{"compound": "UCr₂ intermetallic", "space_group": "Imma", "method": "LDA", "N(E) within ~0.2 eV of E_F [states/eV per atom]": 1.558}
{"compound": "yttrium cobalt silicide (YCo₂Si₂)", "space_group": "I4/mmm", "system": "external pressure of 20 GPa", "method": "HSE12s", "N(E) within ~0.2 eV of E_F [states/eV per atom]": 0.205}
{"compound": "Ti2Si", "space_group": "I4/mcm", "system": "on the lattice of Ti2Ge", "method": "PBEsol", "N(E) within ~0.2 eV of E_F [states/eV per atom]": 0.588, "shear modulus (VRH average) [GPa]": 92.89, "Young's modulus E in the Hill approximation [GPa]": 223.0, "elastic stiffness c11 [GPa]": 220.5, "elastic stiffness c12 [GPa]": 89.65, "elastic stiffness c13 [GPa]": 64.36}
{"compound": "RhSn₂ intermetallic", "space_group": "I4/mcm", "system": "(001) in-plane biaxial strain of +1%", "method": "PBEsol", "N(E) within ~0.2 eV of E_F [states/eV per atom]": 0.386, "mean in-plane stress σ_∥ (positive = tensile) [GPa]": 2.222}
{"compound": "hafnium silicide (Hf₂Si)", "space_group": "I4/mcm", "method": "MN12-SX", "N(E) within ~0.2 eV of E_F [states/eV per atom]": 0.282}
{"compound": "rutile TaO₂", "method": "optB86b-vdW", "N(E) within ~0.2 eV of E_F [states/eV per atom]": 0.384}
{"compound": "Ta3Cr2", "space_group": "I4/mmm", "method": "BEEF-vdW", "N(E) within ~0.2 eV of E_F [states/eV per atom]": 1.224}
{"compound": "cubic WC", "method": "PBEsol", "N(E) within ~0.2 eV of E_F [states/eV per atom]": 0.537, "Fermi velocity averaged over the Fermi surface [10⁵ m/s]": 7.304, "relative energy E_rel vs. the WC-type polymorph [meV atom⁻¹]": 453.9}